{"compound": "tetragonal CaNi2As2", "space_group": "I4/mmm", "method": "r²SCAN", "ε2^inter(0.5 eV)": 34, "ε2^inter(0.75 eV)": 18, "ε2^inter(1 eV)": 11, "ε2^inter(1.25 eV)": 17, "ε2^inter(1.5 eV)": 16, "ε2^inter(2 eV)": 15}
{"compound": "orthorhombic Mg8Au2In3", "space_group": "Cmmm", "method": "r²SCAN", "ε2^inter(3 eV)": 11, "ε2^inter(5 eV)": 1.9}
{"compound": "hexagonal Nb4C2SbAs", "space_group": "P-6m2", "method": "r²SCAN", "ε2^inter(0.5 eV)": 63, "ε2^inter(0.75 eV)": 33, "ε2^inter(1 eV)": 28, "ε2^inter(1.25 eV)": 39, "ε2^inter(1.5 eV)": 35, "ε2^inter(2 eV)": 20}
{"compound": "monoclinic LaNi3Zn9", "space_group": "C2/m", "method": "r²SCAN", "ε2^inter(3 eV)": 13, "ε2^inter(5 eV)": 6.7}
{"compound": "tetragonal TaW7", "space_group": "P4/mmm", "method": "r²SCAN", "ε2^inter(3 eV)": 20, "ε2^inter(5 eV)": 19}
{"compound": "tetragonal Hf2PdSi2", "space_group": "P4/mbm", "method": "r²SCAN", "ε2^inter(0.5 eV)": 21, "ε2^inter(0.75 eV)": 35, "ε2^inter(1 eV)": 27, "ε2^inter(1.25 eV)": 29, "ε2^inter(1.5 eV)": 31, "ε2^inter(2 eV)": 18}
{"compound": "tetragonal Nb2PdPt9", "space_group": "P4/mmm", "method": "r²SCAN", "ε2^inter(0.5 eV)": 50, "ε2^inter(0.75 eV)": 51, "ε2^inter(1 eV)": 57, "ε2^inter(1.25 eV)": 59, "ε2^inter(1.5 eV)": 50, "ε2^inter(2 eV)": 40}
{"compound": "Sr2CaZn2Ge2", "space_group": "R-3m", "method": "r2SCAN+rVV10", "ε2^inter(3 eV)": 8.3, "ε2^inter(5 eV)": 5.4}
{"compound": "YbFe2P2", "space_group": "I4/mmm", "method": "r²SCAN", "ε2^inter(3 eV)": 9.0, "ε2^inter(5 eV)": 9.6}
{"compound": "cubic Hf3Al3N", "space_group": "Fd-3m", "method": "r²SCAN", "ε2^inter(0.5 eV)": 69, "ε2^inter(0.75 eV)": 46, "ε2^inter(1 eV)": 45, "ε2^inter(1.25 eV)": 31, "ε2^inter(1.5 eV)": 22, "ε2^inter(2 eV)": 15}
{"compound": "rhombohedral NiAu2Sn4", "space_group": "R-3m", "method": "r²SCAN", "ε2^inter(3 eV)": 13, "ε2^inter(5 eV)": 4.8}
{"compound": "tetragonal Ti3Pd2Zn", "space_group": "P4mm", "method": "r²SCAN", "ε2^inter(3 eV)": 11, "ε2^inter(5 eV)": 10}
{"compound": "rhombohedral Ca2Pt6ZnB", "space_group": "R-3m", "method": "r²SCAN", "ε2^inter(0.5 eV)": 23, "ε2^inter(0.75 eV)": 23, "ε2^inter(1 eV)": 19, "ε2^inter(1.25 eV)": 24, "ε2^inter(1.5 eV)": 29, "ε2^inter(2 eV)": 20}
{"compound": "monoclinic LaSbAs2", "space_group": "Cm", "method": "r2SCAN+rVV10", "ε2^inter(3 eV)": 17, "ε2^inter(5 eV)": 11}
{"compound": "tetragonal Sc2RuZnC", "space_group": "P4/mmm", "method": "r²SCAN", "ε2^inter(0.5 eV)": 9.1, "ε2^inter(0.75 eV)": 18, "ε2^inter(1 eV)": 37, "ε2^inter(1.25 eV)": 28, "ε2^inter(1.5 eV)": 27, "ε2^inter(2 eV)": 20}
{"compound": "tetragonal CuAu5Si", "space_group": "P4/mmm", "method": "r²SCAN", "ε2^inter(3 eV)": 8.2, "ε2^inter(5 eV)": 4.5}
{"compound": "hexagonal SrGaSi", "space_group": "P-6m2", "method": "r²SCAN", "ε2^inter(3 eV)": 12, "ε2^inter(5 eV)": 7.2}
{"compound": "orthorhombic Nb3Rh3Pd2", "space_group": "Pmmm", "method": "r²SCAN", "ε2^inter(0.5 eV)": 93, "ε2^inter(0.75 eV)": 63, "ε2^inter(1 eV)": 46, "ε2^inter(1.25 eV)": 52, "ε2^inter(1.5 eV)": 50, "ε2^inter(2 eV)": 38}
{"compound": "rhombohedral NaYbSe2", "space_group": "R-3m", "method": "r²SCAN", "ε2^inter(3 eV)": 0.79, "ε2^inter(5 eV)": 4.0}
{"compound": "Ag4Au3Sn", "space_group": "Immm", "method": "r²SCAN", "ε2^inter(3 eV)": 6.4, "ε2^inter(5 eV)": 4.2}
{"compound": "orthorhombic TaNbMo4", "space_group": "Cmmm", "method": "r²SCAN", "ε2^inter(3 eV)": 23, "ε2^inter(5 eV)": 20}
{"compound": "Ni2TiSn", "space_group": "P63/mmc", "method": "r²SCAN", "ε2^inter(3 eV)": 20, "ε2^inter(5 eV)": 8.4}
{"compound": "trigonal YSc3C2Se2", "space_group": "P3m1", "method": "r²SCAN", "ε2^inter(0.5 eV)": 0.01, "ε2^inter(0.75 eV)": 0.65, "ε2^inter(1 eV)": 5.5, "ε2^inter(1.25 eV)": 5.2, "ε2^inter(1.5 eV)": 5.9, "ε2^inter(2 eV)": 9.8}
{"compound": "orthorhombic Mg2Hf3Zn2", "space_group": "Cmmm", "method": "r²SCAN", "ε2^inter(0.5 eV)": 73, "ε2^inter(0.75 eV)": 60, "ε2^inter(1 eV)": 54, "ε2^inter(1.25 eV)": 49, "ε2^inter(1.5 eV)": 38, "ε2^inter(2 eV)": 26}
{"compound": "tetragonal Sc5CS4", "space_group": "I4/m", "method": "r²SCAN", "ε2^inter(0.5 eV)": 16, "ε2^inter(0.75 eV)": 7.8, "ε2^inter(1 eV)": 6.0, "ε2^inter(1.25 eV)": 3.8, "ε2^inter(1.5 eV)": 2.9, "ε2^inter(2 eV)": 2.5}
{"compound": "tetragonal MgSnBi2", "space_group": "I-42d", "method": "r2SCAN+rVV10", "ε2^inter(3 eV)": 15, "ε2^inter(5 eV)": 7.0}
{"compound": "Sr3Zn2In2Ge4", "space_group": "P-3m1", "method": "r²SCAN", "ε2^inter(3 eV)": 18, "ε2^inter(5 eV)": 7.0}
{"compound": "tetragonal CaLa2YRu", "space_group": "P4/mmm", "method": "r²SCAN", "ε2^inter(3 eV)": 12, "ε2^inter(5 eV)": 3.5}
{"compound": "orthorhombic Ni2CuSn", "space_group": "Pmmn", "method": "r²SCAN", "ε2^inter(0.5 eV)": 33, "ε2^inter(0.75 eV)": 13, "ε2^inter(1 eV)": 13, "ε2^inter(1.25 eV)": 15, "ε2^inter(1.5 eV)": 14, "ε2^inter(2 eV)": 13}
{"compound": "Ni2ZrSb", "space_group": "P63/mmc", "method": "r²SCAN", "ε2^inter(3 eV)": 17, "ε2^inter(5 eV)": 12}
{"compound": "orthorhombic MoFeB2", "space_group": "Amm2", "method": "r²SCAN", "ε2^inter(3 eV)": 15, "ε2^inter(5 eV)": 13}
{"compound": "tetragonal Cu2Au2Sn", "space_group": "P4/mbm", "method": "r²SCAN", "ε2^inter(0.5 eV)": 56, "ε2^inter(0.75 eV)": 61, "ε2^inter(1 eV)": 62, "ε2^inter(1.25 eV)": 70, "ε2^inter(1.5 eV)": 41, "ε2^inter(2 eV)": 18}